PET-OMAD-S (machine-learned potential) predicts that Ta4WTi2C7 (Cm) has a frequency of the lowest Γ-point optical mode (negative values denote imaginary frequencies) of 81.38 1/cm. GGA-PBEsol gives β-NaFeO2-type LiInSe2 (ε_biax = -2% in the (010) plane) a cell volume per atom of 25 Å³ per atom. GGA-PBEsol gives MgCdZn2O4 (Amm2) (-0.8% uniaxial strain along [010]) a cell volume per atom of 13 Å³ per atom. CHGNet 0.3.0 (machine-learned potential) predicts that orthorhombic Ba2LaCu3O7 has a cell volume per atom of 14 Å³ per atom. MACE-MPA-0 (machine-learned potential) predicts that YGaAl2O6 (Cm) (remark: without LO-TO splitting) has a highest-frequency Γ mode without LO–TO splitting of 710 1/cm. GGA-PBEsol gives LaFeO3 (Pm-3m) a lattice parameter a of 3.807 angstrom, a mass density of 7.303 g/cm³ and an average distance from each atom to its closest neighbor of 2.061 angstrom. Measurements on LaFeO3 (perovskite, Pnma) find a density of 6.631 g/cm³ (from unit-cell volume). MACE-MPA-0 (machine-learned potential) gives AuSn (Pm-3m) a GH of 2.52 GPa, an E_Hill of 7.45 GPa and an energy relative to the P63/mmc phase of 123.7 meV per atom. Measurements on AuSn (δ, P63/mmc) find a Young's modulus of 87 GPa (bulk specimen, nanoindentation). GGA-PBE gives In2PAs (P-4m2) (+2% uniaxial strain along [001]) (remark: doubtful: the gap is so narrow that the bands may be crossed or inverted) a calculated smallest valence-to-conduction band gap at the same k-point of 0.068 eV. GGA-PBEsol gives thiospinel CuV2S4 a cell volume per atom of 16 Å³ per atom. GGA-PBEsol predicts that a free-standing 2D crystal of PbO (biaxial strain ε∥ = +1%) has a frequency of the lowest Γ-point optical mode (negative values denote imaginary frequencies) of 78.77 1/cm. PET-OMAD-S (machine-learned potential) predicts that Mg2InVO6 (Cc) (remark: without LO-TO splitting) has a highest-frequency Γ mode without LO–TO splitting of 821 1/cm. RPBE predicts that anatase TiO2 (I41/amd) (+1% biaxial strain in the (110) plane) has an energy relative to the unstrained structure of 1.483 meV per atom and an average in-plane normal stress (+ tensile, − compressive) of 1.927 GPa. GFN1-xTB (tight binding) gives Cu3Cl2Br (I4/mmm) an elastic-constant Debye temperature TD of 273.2 K. r²SCAN predicts that ZrTiSi4 (Pmmn) has a lattice parameter a of 3.606 angstrom, a length of lattice vector b of 3.615 angstrom, a lattice parameter c of 14.25 angstrom, a mass density of 4.494 g/cm³, an average distance from each atom to its closest neighbor of 2.530 angstrom and a minimum first-shell coordination distance d_min of Si of 2.380 angstrom. PW91 gives NiWO4 (P2/c) (ε_biax = +1.5% in the (001) plane) an electron effective mass of 1.07 m_e. GGA-PBE gives InBSb2 (R3m) a cell volume per atom of 27 Å³ per atom. PET-OMat-S (machine-learned potential) predicts that Mo6PtAl (P-4m2) has an E_form of -0.2 eV atom⁻¹. LDA predicts that MoAs (I41md) has a cell volume per atom of 16 Å³ per atom. HSEsol predicts that SrHgPBr (Pmm2) has a calculated smallest valence-to-conduction band gap at the same k-point of 1.601 eV. PET-OMat-S (machine-learned potential) gives NiCuAl3 (P3m1) an incompressibility of 120 GPa. PBE+U predicts that NaScMnO4 (Imma) has an E_form of -2.6 eV atom⁻¹. EAM (force field) predicts that L12 Pd3Pt has a GH of 60.22 GPa, an E_Hill of 166.7 GPa, an elastic constant C11 of 289.4 GPa, an elastic constant C12 of 215.3 GPa, an elastic constant C44 of 83.38 GPa and a polycrystalline Poisson's ratio ν (Hill average) of 0.384. GGA-PBE gives ScCdInO4 (R3m) (ε_biax = -1% in the (11-20) plane) (remark: doubtful) a hole conductivity effective mass (directional harmonic mean) of 1.661 m_e. MACE-MPA-0+D3(BJ) (machine-learned potential) predicts that ordered Sc0.5Al0.5N (C2/m) (sheared by +1.5% between the [010] and [100] axes) has an energy relative to the unstrained structure of 0.818 meV per atom and a shear stress of 1.776 GPa. r²SCAN gives La4CdOS6 (P63mc) an E_form of -2.4 eV atom⁻¹. PET-OMAD-S (machine-learned potential) gives W2Si3C5 (R3m) (ε_[0001] = +1%, uniaxial) a cell volume per atom of 11 Å³ per atom. GW (G0W0 from PBE) predicts that LiF2H (R-3m) (+1% biaxial strain in the (0001) plane) has a calculated band gap Eg of 12.4 eV. PW91 gives CsLuSeTe (Pmm2) (remark: doubtful: it includes the strain energy of another functional's geometry) an E_form of -1.4 eV atom⁻¹. LDA predicts that ordered ZnS0.4Se0.2Te0.4 (Imm2) has a calculated band gap Eg of 0.7 eV. GGA-PBE gives ordered Hf0.5Zr0.5NbO4 (P-4m2) (ε_biax = -3% in the (001) plane) a lattice parameter a of 3.478 angstrom, a lattice parameter c of 10.52 angstrom, a mass density of 7.613 g/cm³, an average distance from each atom to its closest neighbor of 2.023 angstrom, a minimum first-shell coordination distance d_min of Nb of 2.008 angstrom and a d_max from Nb to its first coordination shell of 2.012 angstrom. PET-OMat-S (machine-learned potential) gives Fe11Ni (P-6m2) an E_form of 0.1 eV atom⁻¹. PET-OMAD-S (machine-learned potential) gives Zn2WGeO6 (R3) (remark: without LO-TO splitting) a highest-frequency Γ mode without LO–TO splitting of 846 1/cm.